DFT results

## a free-standing (100) film of 6 cation layers cut from antipolar orthorhombic (Pbca) HfO2, indexed on a 10.0 × 5.2 × 5.0 Å cell, with 3 H2O taken up on each face per 26 Å² cell
r²SCAN on r²SCAN+rVV10 geometries results
remark: the same calculation in r2SCAN+rVV10 missed its lab check; the bare film is only metastable
E_ads per H2O on the clean slab (negative if exothermic): -1.417 eV

## AlN, defect pair of a Li dopant on an Al site and a N-site vacancy (LiAl–VN), charge -2, spin 1/2, about Cs symmetry, nucleus: N with 4 Al at 1.88 to 1.92 Å, 1.92 Å from the atom with the most spin, mean of 2 alike
r²SCAN on HSE06 geometries results
remark: in a test radical the isotropic part was over 25% off the all-electron value
isotropic ¹⁴N hfcc: 16.5 MHz
nitrogen-14 anisotropic hyperfine parameter (A∥ − a)/2: 1.25 MHz

## a single Nb adatom on monolayer 1T-HfS2
rev-vdW-DF2 results
remark: the same calculation in r2SCAN+rVV10 missed its lab check on barriers
minimum activation energy for surface diffusion by hopping: 1.298 eV

## bare wurtzite ZnO(10-10), surface Zn atom (bonded to 3 O, and to C of the adsorbate; level with the adsorbate-free surface's top heavy atom) beside the adsorbed product of the step AlMe3 → AlMe2* + Me*, coverage 0.75 per nm²
HSE06 ΔSCF on r²SCAN+rVV10 geometries results
remark: its lab check passed, but had no case like this; its calibration, in a metal, may not carry over; the product may have lower forms
Zn 2p3/2 binding energy (referenced to the vacuum level of the adsorbate-free surface, calibrated to one measured line): 1027.02 eV

## rutile TiO2 (P42/mnm), Al on Ti's site next to F on O's site, charge 0, atom: Al with 5 O at 1.87 to 1.94 Å and 1 F at 1.91 Å, part of the defect
r²SCAN ΔSCF results
remark: such values missed their lab check, which had only other elements
Al 2p core-level binding energy shift relative to substitutional Al on the Ti site in charge state -1: 0.23 eV
initial-state component of the Al 2p XPS chemical shift, referenced to aluminum substituting for titanium in the -1 charge state: 0.16 eV
Al 2p XPS shift due to final-state effects (referenced to aluminum substituting for titanium in the -1 charge state): 0.07 eV

## unsupported 8-cation-layer Hf0.5Zr0.5O2 (110) slab cleaved from the monoclinic P21/c phase, Hf and Zr in alternate planes, with 1 HF taken up on each face per 38 Å² cell
r²SCAN+rVV10 results
remark: not checked against measurements; sensitive to the arrangement of H
cation layer 7–8 spacing (numbering from the higher-E_vac side): 1.399 Å

## silanol-terminated SiO2 (α-cristobalite, (101) face) with 4.9 single ≡Si–OH sites per nm², C atom (bonded to 3 H and C; one of 2 alike) of intact adsorbed InMe2(OiPr), coverage 0.61 per nm²
HSE06 ΔSCF on r²SCAN+rVV10 geometries results
remark: not checked against measurements; at best metastable, as a reacted form is lower
core-level C 1s binding-energy shift (relative to C bonded to 3 H and C in gaseous InMe2(OiPr), a mean over 2 such atoms): 0.15 eV

## reaction Ru(PhEt)(chd)* → Ru(chd)* + PhEt* on Ru(0001) precovered with 7.5 CO per nm², 1.59 nm² cell, PhEt: ethylbenzene, chd: 1,3-cyclohexadiene
optB88-vdW//rev-vdW-DF2 results
remark: the same calculation in rev-vdW-DF2 missed its lab check on clean surfaces' barriers; any barrier to entering the layer is left out; DFT didn't follow the whole path; the saddle is mainly another motion than the bond's breaking
saddle-point energy with respect to the gaseous reactant: -0.54 eV